| crystal | symmetry | functional | calculated band gap [eV] |
|---|---|---|---|
| AlBAs2 | P-4m2, no. 115 | optB88-vdW | 0.80 |